Simulation summary

a-SiO<sub>2</sub> surface, OH coverage 4.1 nm⁻², reaction O-H* + SiHCl3 → O-SiHCl2* + HCl (first ligand exchange), 1.45 nm² cell; rev-vdW-DF2//r2SCAN+rVV10 (remark: r2SCAN+rVV10 missed its lab check on barriers; one patch of a glass that a learned potential made); E<sub>a</sub> (relative to the adsorbed state): 0.97 eV; apparent barrier referenced to separated reactants: 0.39 eV; E<sub>a</sub>,rev (from adsorbed products): 0.94 eV; ΔE‡_overall, largest rise from any state to a subsequent one, desorption step included: 0.97 eV
hydroxylated MgO(111) with 13.1 bridging OH groups nm⁻², reaction O-H* + HfCl4 → O-HfCl3* + HCl (first ligand exchange), 0.91 nm² cell; HSE06-D3(BJ)//r2SCAN+rVV10 (remark: r2SCAN+rVV10 missed its lab check on barriers); E<sub>a</sub> (relative to the adsorbed state): 0.55 eV; apparent barrier referenced to separated reactants: -2.41 eV; E<sub>a</sub>,rev (from adsorbed products): 0.48 eV
Si0.5Ge0.5(100)-(2×1), with one H on each dimer atom, etch step (*Ge)2(*SiH)GeF + HF(g) → (*Ge)2GeF2 + *SiH2 (HF breaking the Ge-Si dimer bond), 1.22 nm² cell; rev-vdW-DF2//r2SCAN+rVV10 (remark: r2SCAN+rVV10 missed its lab check on barriers; one random arrangement of the alloy); activation energy E<sub>a</sub>, referenced to the adsorbed state: 1.41 eV; energy of the TS referenced to the separated reactants: 0.99 eV; reverse activation barrier, E<sub>a</sub>,rev: 1.68 eV
Si(100)-(2×1), with one H on each dimer atom, etch step H2O2(g) → H2O (near the surface, with no covalent bond to it) + O (on its neighbour Si and the site's own Si), with the surface's Si-Si (the named bond) parted (the first reaction of H2O2 near the Si-Si back bond of (*Si)2(*SiH)SiF), 1.18 nm² cell; rev-vdW-DF2//r2SCAN+rVV10 (remark: r2SCAN+rVV10 missed its lab check on barriers; another bond may react more easily); activation energy E<sub>a</sub>, referenced to the adsorbed state: 0.48 eV; energy of the TS referenced to the separated reactants: 0.13 eV; reverse activation barrier, E<sub>a</sub>,rev: 5.11 eV; overall barrier (largest rise from any state to a later one): 0.48 eV
Cu<sub>2</sub>O(100) with 5.6 bridging OH per 100 Å² (model for the native oxide on copper), reaction AlMe3 → C3H8Al* + H* (by C-H scission; AlMe3 = trimethylaluminium), 1.43 nm² cell; rev-vdW-DF2//r2SCAN+rVV10 (remark: r2SCAN+rVV10 missed its lab check on barriers; a lower path may exist); activation energy E<sub>a</sub> referenced to the adsorbed state: 1.37 eV; transition-state energy referenced to the reactants at infinite separation: 0.22 eV
bare platinum (111) facet, etch step CHF3(g) → CHF2 (on 1 Pt) + F (on 1 Pt) (CHF3 breaking its C-F bond), 1.07 nm² cell; rev-vdW-DF2//r2SCAN+rVV10 (remark: not checked against measurements; its electronic state is in doubt); activation energy E<sub>a</sub>, referenced to the adsorbed state: 2.12 eV; energy of the TS referenced to the separated reactants: 1.94 eV; reverse activation barrier, E<sub>a</sub>,rev: 1.56 eV; overall barrier (largest rise from any state to a later one): 2.12 eV
H-saturated 4H-SiC(000-1), reaction H(g) + H* → H2(g) (abstraction by a radical) at a surface C atom, 0.98 nm² cell; rev-vdW-DF2//r2SCAN+rVV10 (remark: r2SCAN+rVV10 missed its lab check on barriers); E<sub>a</sub> (relative to the adsorbed state): 0.00 eV; apparent barrier referenced to separated reactants: -0.10 eV; E<sub>a</sub>,rev (from adsorbed products): 0.32 eV; ΔE‡_overall, largest rise from any state to a subsequent one, desorption step included: 0.08 eV
β-Si3N4(0001) with 6.0 NH2 and 6.0 NH per nm², etch step (*N)2(*NH)Si(OH) + H2O(g) → (*N)2Si(OH)2···*NH2 (H2O adding across the Si-N back bond (to *NH)), 1.50 nm² cell; HSE06-D3(BJ)//r2SCAN+rVV10 with a ωB97M-V cluster correction (remark: r2SCAN+rVV10 missed its lab check on barriers); forward barrier from the adsorbed state: 2.14 eV; ΔE‡ measured from the separated reactants: 1.62 eV; reverse activation barrier: 0.57 eV
amorphous HfO2 with 6.7 OH per nm², reaction O-H* + Ru(C6H6)(chd) → O-Ru(chd)(C6H6·H)* (Ru(C6H6)(chd) = (benzene)(1,3-cyclohexadiene)ruthenium), 1.19 nm² cell; HSE06-D3(BJ)//r2SCAN+rVV10 (remark: r2SCAN+rVV10 missed its lab check on barriers; a lower path may exist; one patch of a glass that a learned potential made); activation energy E<sub>a</sub> referenced to the adsorbed state: 2.30 eV; transition-state energy referenced to the reactants at infinite separation: 0.78 eV
uncovered Mo(110) surface, reaction AlMe* → Al* + Me* (further dissociation; following AlMe3 → AlMe2* + Me* and then AlMe2* → AlMe* + Me*; the grafted Al is bonded to four Mo of the surface), 1.12 nm² cell; r2SCAN+rVV10 (remark: not checked against measurements); activation energy E<sub>a</sub>: 0.75 eV
bare wurtzite ZnO(10-10), reaction WF6 → WF5* + F* (dissociative adsorption), 1.34 nm² cell; HSE06-D3(BJ)//r2SCAN+rVV10 (remark: r2SCAN+rVV10 missed its lab check on barriers); E<sub>a</sub> (relative to the adsorbed state): 0.31 eV; apparent barrier referenced to separated reactants: -1.75 eV; barrier for the reverse reaction: 0.17 eV
OH-terminated amorphous TiO<sub>2</sub> (4.1 groups/nm²) bearing O-Ru(PhEt)(Et-chd·H)* formed from Ru(PhEt)(Et-chd) and O-H*, reaction Ru(PhEt)(Et-chd·H)* + H2 → RuH(PhEt)* + Et-chd·H2, 1.46 nm² cell; r2SCAN+rVV10 (remark: not checked against measurements; a higher saddle may lie on the way; a lower path may exist; one patch of a glass that a learned potential made; the precursor's own reaction is doubtful; the saddle may be that of another motion); activation energy E<sub>a</sub> referenced to the adsorbed state: 1.28 eV; transition-state energy referenced to the reactants at infinite separation: 1.19 eV
amorphous Al<sub>2</sub>O<sub>3</sub> with 7.2×10¹⁴ OH/cm², reaction SiMe3(OMe) → SiMe3* + OMe* (SiMe3(OMe) = methoxytrimethylsilane), 1.11 nm² cell; rev-vdW-DF2//r2SCAN+rVV10 (remark: r2SCAN+rVV10 missed its lab check on barriers; one patch of a glass that a learned potential made; the slab has a lower form); activation energy E<sub>a</sub> referenced to the adsorbed state: 1.14 eV; transition-state energy referenced to the reactants at infinite separation: 0.09 eV
bare Ru(0001), reaction AlCl3 → AlCl2* + Cl*, 1.01 nm² cell; optB88-vdW//r2SCAN+rVV10 (remark: r2SCAN+rVV10 missed its lab check on barriers); activation energy E<sub>a</sub> referenced to the adsorbed state: 0.05 eV; transition-state energy referenced to the reactants at infinite separation: -2.21 eV
clean Si(001)-2×1 having a lone phosphorus atom in the subsurface position just under the site, reaction AsH3(g) → AsH2* + H* (dissociative adsorption) at the two atoms of one dimer (bare Si and bare Si), 2.36 nm² cell; HSE06-D3(BJ)//r2SCAN+rVV10 (remark: r2SCAN+rVV10 missed its lab check on barriers; a lower path may exist; its electronic state is in doubt; the adsorbed state is at another site); E<sub>a</sub> (relative to the adsorbed state): 0.58 eV
W(110) with 3.5 Br per nm² on its terrace, etch step *WBr2 + *Br → WBr3(g) (the W is an adatom, and takes Br from the terrace), 1.13 nm² cell; RPBE//r2SCAN+rVV10 (remark: not checked against measurements); energy barrier: 0.96 eV; reverse activation barrier relative to the adsorbed products: 0.39 eV
otherwise H-passivated Ge(110) surface, reaction GeH4(g) → GeH3* + H* (dissociative adsorption) at two bonded surface atoms (bare Ge and bare Ge), 1.36 nm² cell; HSE06-D3(BJ)//r2SCAN+rVV10 with a ωB97M-V cluster correction (remark: r2SCAN+rVV10 missed its lab check on barriers); E<sub>a</sub> (relative to the adsorbed state): 0.98 eV; apparent barrier referenced to separated reactants: 0.58 eV; barrier for the reverse reaction: 2.45 eV; overall energy barrier (largest rise from any state to a later one): 0.98 eV
bare TiN(100), reaction Mo(C6H6)2 → C12H11Mo* + H* (by C-H scission, on the surface's metal atoms) at a full inhibitor layer of acetic acid (bound by AcOH → C2H3O2* + ½ H2; 5.6 per nm²), 1.78 nm² cell; rev-vdW-DF2//r2SCAN+rVV10 (remark: not checked against measurements; from a constrained structure, not a true saddle); activation energy E<sub>a</sub> referenced to the adsorbed state: 4.75 eV
otherwise hydrogen-covered GaN(0001) surface, reaction NH2* + H* → NH3(g) (recombinative desorption) at two neighbouring top atoms (Sc-NH2 and Ga-H), H on three top atoms in four, 1.05 nm² cell; rev-vdW-DF2//r2SCAN+rVV10 (remark: r2SCAN+rVV10 missed its lab check on barriers; the surface rearranged as it relaxed); activation energy E<sub>a</sub>: 1.96 eV; E<sub>a</sub>,rev (from adsorbed products): 0.64 eV; ΔE‡_overall, largest rise from any state to a subsequent one, desorption step included: 2.75 eV
clean (111) surface of copper, reaction IiPr → C9H15N2* + H* (by C-H scission; IiPr = 1,3-diisopropylimidazol-2-ylidene), 1.48 nm² cell; RPBE//r2SCAN+rVV10 (remark: r2SCAN+rVV10 missed its lab check on barriers); activation energy E<sub>a</sub> referenced to the adsorbed state: 1.80 eV; transition-state energy referenced to the reactants at infinite separation: 1.49 eV
B/P co-doped amorphous silica (3 B and 2 P per 14 Si, Si<sub>28</sub>B<sub>6</sub>P<sub>4</sub>O<sub>75</sub> supercell), reaction P=O + H2O → P(OH)-OH of one molecule with one P=O bond, mean over 3 typical bonds; rev-vdW-DF2 on r2SCAN+rVV10 geometries (remark: barely checked against measurements; the glass is a bond-switching model; probably about 0.2 eV too low, to judge by coupled cluster on molecules; at some sites it includes the molecule's move from another atom, where it may react more easily); activation energy relative to the molecule's lowest-energy state next to the bond: 1.43 eV
otherwise clean GaN(11-20) surface, reaction H2(g) + C2H5* → H* + C2H6(g) (exchange with a surface group; the molecule's H atom bonds to the surface group's C atom, and the rest of the molecule stays on the surface) at a surface Ga atom, a neighbouring N bears H, 1.14 nm² cell; RPBE//r2SCAN+rVV10 (remark: not checked against measurements); E<sub>a</sub> (relative to the adsorbed state): 1.58 eV; apparent barrier referenced to separated reactants: 1.63 eV; E<sub>a</sub>,rev (from adsorbed products): 1.88 eV; ΔE‡_overall, largest rise from any state to a subsequent one, desorption step included: 1.63 eV
β-ZrF4(100), ligand transfer F* + Sn(acac)2 → acac* + SnF(acac), which hands acac to a top Zr atom (originally bonded to 6 F), 1.54 nm² cell; HSE06-D3(BJ)//r2SCAN+rVV10 (remark: r2SCAN+rVV10 missed its lab check on barriers; a lower path may exist); activation energy E<sub>a</sub>, referenced to the adsorbed state: 0.01 eV; energy of the TS referenced to the separated reactants: -1.71 eV; reverse activation barrier relative to the adsorbed products: 1.07 eV; max_(i<j) (E<sub>j</sub> − E<sub>i</sub>) along the reaction path, including desorption: 1.57 eV
clean 2×1 Si(001) with all top-layer sites occupied by germanium, reaction Sb (adatom) + Ge (top layer) → Sb (top layer) + Ge (adatom) (an adatom's exchange into the top layer), 2.36 nm² cell; HSE06-D3(BJ)//r2SCAN+rVV10 (remark: not checked against measurements); activation energy E<sub>a</sub>: 0.81 eV; barrier for the reverse reaction: 0.87 eV